Simulation summary

| crystal | system | theory | result |
|---|---|---|---|
| the transition state of the gas-phase protolysis SiH(N(CH3)2)3 + PH3 → CH3N(CH3)Si(N(CH3)2)(PH2)N(CH3)CH3 + H2 | singlet path | ωB97X-D3(BJ) | length of the Si-H bond being cleaved 1.71 angstrom; MBO of the breaking Si–H bond 0.33; length of the H-P bond being cleaved 1.82 angstrom; MBO of the breaking H–P bond 0.32; d(Si–P) of the forming bond 2.67 angstrom; Mayer bond order of the forming Si-P bond 0.50 |
| transition state in the aqueous cleavage of the Si-H bond of SiH2(SiH3)-H (a cluster model of silicon) by HF with H3O⁺ | 3 further explicit waters, etchant at 1 mol/L, its parts already together, direct path with no adduct; at this point: Si-F forms, Si-H breaks and 3 H transfers | B3LYP-D4/C-PCM | length of the Si–H bond to the leaving group 1.706 angstrom; imaginary-mode frequency νi (magnitude) 896 1/cm; incipient Si–F bond length 1.805 angstrom; ∠(forming bond, bond to LG) 179 deg |
| the first transition state in the aqueous cleavage of the Si-H bond of SiH(GeH3)2-H (a cluster model of SiGe) by OH⁻ with N(CH3)4⁺ | 3 further explicit waters, etchant at 1 mol/L, its parts already together, associative path; at this point: Si-O forms | B3LYP-D4/C-PCM | length of the Si–H bond to the leaving group 1.482 angstrom; imaginary-mode frequency νi (magnitude) 117 1/cm; incipient Si–O bond length 2.350 angstrom; ∠(forming bond, bond to LG) 77 deg |